Computed values

optPBE-vdW run on AuIn (P2_1/m, No. 11) finished: density of electronic states g(E) within roughly 0.2 eV on either side of the Fermi level = 0.314 states/eV per atom, average Fermi velocity = 10.43 10⁵ m/s